Compound	Space group	System	Theory	Calculated VBM–CBM gap [eV]
BaCuSi	#187	-	optB88-vdW	0.0
MoNiSi3Zr	#38	at the lattice parameters of ZrHfNiSi3	MS-B86bl	0.0